## O-deficient site (V_O) with added Se close to the a-SiO$_2$/a-InGaZnO$_4$ interface, depth in a-InGaZnO$_4$ = 1.3 Å, relative to interface 1
DFT-HSE06 results
remark: one site in one model; includes a wider rearrangement of the stack; not checked against measurements
binding energy (positive if bound) relative to a free Se atom (charge +1 before and after): 2.45 eV
binding energy (positive if bound) relative to a free Se atom (charge 0 before and after): 3.00 eV

## Al(CH3CH(CH2)CH3)3 adsorbed on Al-terminated RuAl(100) precovered with 1.9 CH3CH(CH2)CH3 per nm², supercell area of 1.61 nm²
rev-vdW-DF2 results
shortest bond from adsorbate Al to surface Al: 2.61 Å
shortest bond from adsorbate Al to surface Ru: 2.71 Å
shortest bond from adsorbate C to surface Al: 2.19 Å
longest Al-C bond length within the adsorbate: 2.29 Å
longest C-C bond length within the adsorbate: 1.55 Å

## dissociative electron capture by gaseous WHCl$_5$ to give WCl$_5$ + H⁻
CCSD(T)//ωB97X-D3(BJ) results
remark: not checked against measurements
thermochemical threshold energy at 0 K: 0.63 eV

## Si(001)/SiO$_2$/Hf$_{0.5}$Zr$_{0.5}$O$_2$ stack, O atom (bonded to 2 Si at 1.63 Å with an angle of 169°; 4.6 Å from the defect's centre; 0.2 Å into the Si from the Si/SiO2 interface at the channel's lower face) at an O vacancy (charge 0; 2.3 Å into the amorphous SiO2 from the SiO2/Hf0.5Zr0.5O2 interface nearest the channel's lower face) in a stack
HSE06 ΔSCF results
remark: atoms' shifts narrowly missed their lab check; one small model of the interface; includes a wider rearrangement of the stack; includes this model's interface dipole
core-level O 1s binding-energy shift (relative to the mean line inside the amorphous SiO2 on the channel's upper face without the defect): -1.14 eV